Calculations on a Ga atom (with a share of the trapped electrons; neighbours O at 1.88 and 1.92 Å; H at 1.84 Å; nearest metal In at 2.62 Å; 1.84 Å from the defect) at an O vacancy holding one H (charge -1; as H on metal; the missing O was bonded to 3 Ga; nearest metals Ga at 1.9 Å, Ga at 2.1 Å, Ga at 2.2 Å, Ga at 3.2 Å and Ga at 3.3 Å) in amorphous indium-gallium oxide (1:5 In:Ga) with HSE06 on r2SCAN geometries (remark: such values missed their lab check; a learned potential made the glass; metals trap two of the electrons, and in HSE06 such forms are almost never as stable as charge +1; the sign means little, as η is near 1) yield a quadrupole coupling C_Q of ⁷¹Ga of 24.8 MHz and a field-gradient asymmetry η of 0.99.